We ran LDA on ordered Si0.25Ge0.75 (P3m1) and found that its volume is 21 Å³ per atom.
When IrPt3Ge4 (Pm) is calculated with PET-OMat-S (machine-learned potential), the VRH shear modulus G is 54.03 GPa and the isotropic Young's modulus in the Voigt–Reuss–Hill (VRH) scheme is 144.2 GPa.